* O interstitial defect in a low-density amorphous InGaZnO4 network (5.53 g cm⁻³), charge -1, with O bonded to Zn at 1.93 Å, Zn at 1.94 Å, In at 2.24 Å: DFT-r2SCAN (remark: a learned potential made the glass) Bader charge of that O -1.05 e